First-principles data

* C6H6NO6P in #4: r²SCAN+rVV10 Pugh ratio (K/G) 2.32, longitudinal elastic wave velocity (v_l) 3.75 km/s, speed of sound (transverse waves) 1.96 km/s, Debye velocity 2.20 km/s, Debye temperature (Θ_D) 307 K, lower limit of lattice thermal conductivity 0.94 W/m·K
* Mg4ScY5 in #123: r2SCAN d(log moment)/d(log volume) 1.73, bulk modulus −V(∂P/∂V) 43.6 GPa
* InAu3Sc2 in #164: r2SCAN bandwidth of hyperbolic dispersion 0.00 eV, ⟨ε_2^inter⟩ (800–2500 nm) 42
* NaTbSi2O6 in P-1: r²SCAN shifted to the HSE06 gap refractive index n at 35° from [010] (λ = 589 nm) 1.59, principal refractive index at 589 nm (axis inclined 7° to c) 1.60, RI at 589 nm (almost normal to the bc plane) 1.61
* ScCuBaTeSe2 in #63: r²SCAN+rVV10 m_e*[100] 0.39 m₀, electron effective mass along c 1.3 m₀, b-axis electron effective mass 1.7 m₀
* Sr2Zn2Sb2O in P63/mmc: r2SCAN magnitude of the Sb quadrupole coupling constant 180 MHz, highest ν_NQR(Sb) 54.0 MHz, principal component of the electric field gradient at the oxygen site 8.77 ×10²¹ V/m², O-site field-gradient asymmetry parameter 0.00, magnitude of the O quadrupole coupling constant 5.43 MHz, highest ν_NQR(O) 1.63 MHz
* Ca2Fr3H7 in #139: r²SCAN shifted to the HSE06 gap n_∞ 1.80, high-frequency dielectric constant ε_∞ 3.24, refractive index n (λ = 589 nm) 1.85, double refraction at long wavelengths 0.002, birefringence Δn at 589 nm 0.004, ν_d 19
* SnLiRbSb2 in #119: r²SCAN+rVV10 R at λ = 450 nm 42 %, R at λ = 550 nm 36 %, R at λ = 633 nm 33 %, R at λ = 650 nm 33 %
* RhFeCaP2 in #119: r2SCAN net magnetic moment μ 0.0 μB/atom
* NiSc3Ge2 in #62: r2SCAN average QTAIM atomic volume of Sc 12.2 Å3, average QTAIM atomic volume of Ni 18.4 Å3, average QTAIM atomic volume of Ge 28.2 Å3
* Cr4CdCuS8 in #216: r2SCAN Cu–S nearest-neighbor distance 2.32 angstrom, Cr–S nearest-neighbor distance 2.40 angstrom, Cd–S nearest-neighbor distance 2.45 angstrom
* Tl2SeF in #129: r²SCAN+rVV10 Tl–F nearest-neighbor distance 2.50 angstrom, Tl–Se nearest-neighbor distance 2.91 angstrom
* TiZr2Te4 in #12: r²SCAN+rVV10 Zr 4d PDOS at E_F (states/eV/Zr atom) 0.85, Ti 3d PDOS at E_F (states/eV/Ti atom) 1.31, Te 5s PDOS at E_F (states/eV/Te atom) 0.003, Te 5p PDOS at E_F (states/eV/Te atom) 0.11
* Ga2PtRh3 in #10: r2SCAN ε_2^inter(3 eV) 13, ε_2^inter(5 eV) 7.1
* Zn6PdSr2 in #164: r2SCAN bulk modulus B 54 GPa
* Pt2PbO4 in #2: r2SCAN elastic modulus c11 145 GPa, elastic modulus c12 73.9 GPa, elastic modulus c13 56.0 GPa, elastic modulus c22 246 GPa, elastic modulus c23 81.2 GPa, elastic modulus c33 210 GPa
* Hg2OCl in #15: r2SCAN bulk modulus B 55 GPa
* Ni3Fe in #12: r2SCAN density of electronic states at ε_F 0.95 per eV per atom
* WInNaF6 in #163: r²SCAN+U 2p-projected electron count per F site in the occupied bands 5.6, VBM-referenced center of mass of the occupied F 2p partial DOS -5.29 eV
* CaAgF5 in P-1: r²SCAN shifted to the HSE06 gap n_∞ 1.70, high-frequency dielectric constant ε_∞ 2.89, refractive index n (λ = 589 nm) 1.96, double refraction at long wavelengths 0.163, birefringence Δn at 589 nm 0.492, direct-transition absorption onset at α = 1 × 10⁴ cm⁻¹ 2.19 eV
* CuIr3Mg4 in #139: r2SCAN elastic modulus c11 244 GPa, elastic modulus c12 48.5 GPa, elastic modulus c13 112 GPa, elastic modulus c33 181 GPa, elastic modulus c44 93.5 GPa, elastic modulus c66 28.0 GPa
* La2Ni2Ir in Immm: r2SCAN cell volume per atom 20 Å^3/atom
* Au4Mn in #139: r2SCAN 3d-projected electron count per Mn site in the occupied bands 5.5, centroid of the occupied Mn 3d PDOS (E_F = 0) -3.33 eV, 5d-projected electron count per Au site in the occupied bands 9.8, centroid of the occupied Au 5d PDOS (E_F = 0) -4.48 eV
* PtNa2O2 in #71: GW (G0W0 from r²SCAN) theoretical bandgap 3.7 eV